Simulation summary

Ta2Se3S2 (space group No. 12) / PBE+D3(BJ) / density ρ: 7.240 g/cm^3 / mean nearest-neighbor separation: 2.465 Å / unit-cell parameter a: 16.00 Å / b lattice parameter: 3.454 Å / c: 5.750 Å / interaxial angle β in the conventional cell: 106.8 °
ordered Ba3Si0.5Ge0.5O5 (space group No. 121) / PBE / density ρ: 5.693 g/cm^3 / mean nearest-neighbor separation: 2.160 Å / unit-cell parameter a: 7.401 Å / c: 11.55 Å / avg. distance from Ge to its 4 NNs: 1.778 Å / avg. distance from Si to its 4 NNs: 1.662 Å
Al2AsP (space group P21/m) / PBE / density ρ: 2.889 g/cm^3 / mean nearest-neighbor separation: 2.391 Å / unit-cell parameter a: 6.887 Å / b lattice parameter: 3.975 Å / c: 7.093 Å / interaxial angle β in the conventional cell: 108.9 °
Cs2PbGeCl6 (space group Fm-3m) / PBEsol / density ρ: 3.971 g/cm^3 / mean nearest-neighbor separation: 2.868 Å / unit-cell parameter a: 10.82 Å / avg. distance from Ge to its 3 NNs: 2.602 Å / avg. distance from Pb to its 3 NNs: 2.811 Å
ordered Sr0.5Ca0.5 (space group No. 123) / PBE / density ρ: 2.196 g/cm^3 / mean nearest-neighbor separation: 4.078 Å / avg. distance from Ca to its 12 NNs: 4.087 Å / avg. distance from Sr to its 12 NNs: 4.087 Å
Cs2CaHgF6 (space group No. 225) / PBE / density ρ: 5.199 g/cm^3 / mean nearest-neighbor separation: 2.481 Å / unit-cell parameter a: 9.255 Å / avg. distance from Hg to its 6 NNs: 2.354 Å / avg. distance from Ca to its 6 NNs: 2.274 Å
Hf3Zr2TiN6 (space group No. 10) / PBEsol / density ρ: 10.49 g/cm^3 / mean nearest-neighbor separation: 2.219 Å / unit-cell parameter a: 5.483 Å / b lattice parameter: 3.169 Å / c: 7.739 Å / interaxial angle β in the conventional cell: 90.01 °
Cs6OBr3Cl (space group R-3c) / PBEsol / density ρ: 4.053 g/cm^3 / mean nearest-neighbor separation: 3.104 Å / unit-cell parameter a: 13.61 Å / c: 16.69 Å / avg. distance from Cl to its 6 NNs: 3.393 Å / avg. distance from Br to its 6 NNs: 3.673 Å